DFT results

According to r2SCAN+rVV10, amorphous 67Nb2O5·33La2O3 (remark: a learned potential made the glass; this method failed its lab check; its conductivities tend to be low) has a harmonic (Allen-Feldman) thermal conductivity at 600 K of 0.830 W m-1 K-1.
At the r2SCAN+rVV10 level, amorphous Sn60Ga21Al19 oxide (remark: a learned potential made the glass) shows a harmonic lattice specific heat CV at 500 K of 0.512 J/g·K and a harmonic lattice specific heat CV at 600 K of 0.532 J/g·K.